Calculated properties

Calculations on the surface reaction CH3CCH_ads → CH3C_ads + CH_ads on C54 TiSi2(111), Si termination with harmonic transition-state theory on r2SCAN+rVV10//rev-vdW-DF2 (remark: the same calculation in rev-vdW-DF2 missed its lab check on barriers) yield a decadic logarithm of the forward rate coefficient in s⁻¹ at 200 °C of -0.8, a decadic logarithm of the forward rate coefficient in s⁻¹ at 300 °C of 1.6, a decadic logarithm of the forward rate coefficient in s⁻¹ at 400 °C of 3.4, a log10 of the reverse rate coefficient in s⁻¹ per surface site at 300 °C, for unit coverages of the reacting species of 5.1 and a log10 of the reaction probability per incident gas molecule at 300 °C of 0.0.

Calculations on the formation of acac* and O* from CH3C(O)2CHC(CH3)O* on the (111) surface of Mo (acac: acetylacetonate) with harmonic transition-state theory on optB88-vdW//rev-vdW-DF2 (remark: the same calculation in rev-vdW-DF2 missed its lab check on barriers) yield a decadic logarithm of the forward rate coefficient in s⁻¹ at 200 °C of 9.3, a decadic logarithm of the forward rate coefficient in s⁻¹ at 300 °C of 10.1, a decadic logarithm of the forward rate coefficient in s⁻¹ at 400 °C of 10.6 and a log10 of the reverse rate coefficient in s⁻¹ per surface site at 300 °C, for unit coverages of the reacting species of 2.7.

Calculations on the reaction MeCpH* → (MeCp)* + H* on Ir(111) (MeCpH: 1-methylcyclopentadiene) with harmonic transition-state theory on rev-vdW-DF2 (remark: this method missed its lab check on barriers) yield a decadic logarithm of the forward rate coefficient in s⁻¹ at 200 °C of 8.0, a decadic logarithm of the forward rate coefficient in s⁻¹ at 300 °C of 8.9, a decadic logarithm of the forward rate coefficient in s⁻¹ at 400 °C of 9.6, a log10 of the reverse rate coefficient in s⁻¹ per surface site at 300 °C, for unit coverages of the reacting species of 4.7 and a log10 of the reaction probability per incident gas molecule at 300 °C of 0.0.

Calculations on the reaction CCHCHCHC* → CHCHCHC* + C* on Si-terminated hexagonal MoSi2(10-11) with harmonic transition-state theory on rev-vdW-DF2 (remark: this method missed its lab check on barriers; the saddle has no imaginary mode on a rigid slab; the surface itself rearranges; the barrier may be too low, as DFT didn't follow the whole path) yield a decadic logarithm of the forward rate coefficient in s⁻¹ at 200 °C of -4.1, a decadic logarithm of the forward rate coefficient in s⁻¹ at 300 °C of -1.2, a decadic logarithm of the forward rate coefficient in s⁻¹ at 400 °C of 0.8 and a log10 of the reverse rate coefficient in s⁻¹ per surface site at 300 °C, for unit coverages of the reacting species of 0.4.